{"formula": "amorphous Si3N4 with 4.3 NH2 and 4.3 NH per nm² versus amorphous SiO2 with 4.1 OH per nm²", "case": "initial uptake of dichlorobis(cyclopentadienyl)hafnium with no inhibitor, precursor at 10 Pa", "xc": "transition-state theory on optB88-vdW//r2SCAN+rVV10 (no better than guessing on published processes)", "remark": "r2SCAN+rVV10 missed its lab check on sticking probabilities; first steps on ideal surfaces, not a film's selectivity; one patch of a glass that a learned potential made; the reference surface relaxed to a lower form; the slab has a lower form; this approach missed its lab check on selectivity; uptake on SiO2 may be too low", "difference in log10 uptake rate between Si3N4 and SiO2 (250 °C, first minus second)": -3.5, "difference in log10 uptake rate between Si3N4 and SiO2 (350 °C, first minus second)": -2.6}